First-principles data

At the hybrid DFT (HSE06) level, Sc2MoS (No. 166) shows a volume of 19 Å³ per atom.

According to DFT (r2SCAN), Sc2SbTe (No. 59) has a density of 5.425 g/cm³, a mean distance to the nearest neighbour of 2.941 Å, a lattice constant a of 4.186 Å, a lattice constant b of 6.834 Å, a lattice constant c of 7.260 Å and a mean distance from the Te site to its 6 nearest neighbours of 3.001 Å.

At the PBEsol+SOC level, SnV2S5Te (No. 156) shows a density of states within about 0.2 eV of the Fermi level of 0.446 states/eV per atom, a largest spin moment on one atom of 0.710 μB and a largest orbital moment on one atom, in size of 0.017 μB.

According to hybrid DFT (HSE06), BaGe4O9 (No. 150) (+1.6% (11-20) biaxial strain, out-of-plane dimension fixed) has a calculated smallest direct gap of 5.023 eV.

According to MACE-MPA-0 (machine-learned potential), ScIn2AlN4 (No. 139) has a lowest optical phonon at the zone centre (negative if imaginary) of -250.3 cm⁻¹.

At the SevenNet-0 (machine-learned potential) level, La2OSeF2 (R-3m) shows a bulk modulus of 80 GPa.

According to PET-OMat-S (machine-learned potential), VNi3Se4 (P-42m) has an elastic constant C44 of 5.22 GPa, a Poisson's ratio (Hill average) of 0.381, a longitudinal speed of sound in a polycrystal of 3.074 km/s, a transverse speed of sound in a polycrystal of 1.349 km/s and an elastic Debye temperature of 168.4 K.

According to DFT (PBEsol), Pd6AgAl2 (No. 69) has a volume of 15 Å³ per atom.